First-principles data

compound	case	functional	remark	result
c-elemental silicon	Va_Si-In_Si associate, net spin 1 μB at charge 0 and 2 μB at charge -1	HSE06	it has rearranged away from the named sites; the spin is unsure; other motions may carry the capture; such barriers missed their lab check, and real ones can be far lower	Eb (Marcus), hole capture, q = -1 2.25 eV
monoclinic hafnium(IV) oxide	Be_Hf, net spin 1 μB at charge -1 and 0 μB at charge -2	HSE06	it has rearranged away from the named sites; one charge is never the lowest (negative U); from an extrapolated curve; such barriers missed their lab check, and real ones can be far lower	electron capture barrier from Marcus theory (initial charge state -1) 2.27 eV